First-principles data

At the DFT (PBE) level, K2Sn2Se5 (space group C2/c) (remark: doubtful: it includes the strain energy of another functional's geometry) shows a formation enthalpy of -0.7 eV atom⁻¹.
According to DFT (r2SCAN), 18R-ZnS (remark: doubtful: it includes the strain energy of another functional's geometry) has a formation enthalpy of -1.0 eV atom⁻¹. Measurements on ZnS (β, F-43m) find a formation enthalpy of -203 kJ/mol.
According to MACE-MPA-0 (machine-learned potential), Pd₂SrGe₂ (space group I4/mmm, no. 139) has a formation enthalpy of -0.7 eV atom⁻¹.
At the DFT (PBE) level, Hf₂NS (space group P4/mmm, no. 123) shows a formation enthalpy of -1.1 eV atom⁻¹.
According to DFT (PBEsol), RuZrSr₂O₆ (space group P4/mmm, no. 123) (remark: not the ground state; doubtful) has a formation enthalpy of -2.6 eV atom⁻¹.
At the DFT (r2SCAN) level, SnMgO₃ (space group R32, no. 155) shows a formation enthalpy of -2.3 eV atom⁻¹.
At the SevenNet-0 (machine-learned potential) level, ordered In₀.₆₂₅Al₀.₃₇₅P (space group R3m, no. 160) (ordered, space group R3m, 12% unlike pairs) shows a formation enthalpy of -0.4 eV atom⁻¹.
According to r²SCAN+rVV10, PbCdSe2 (space group P-6m2) has a formation enthalpy of -0.4 eV atom⁻¹.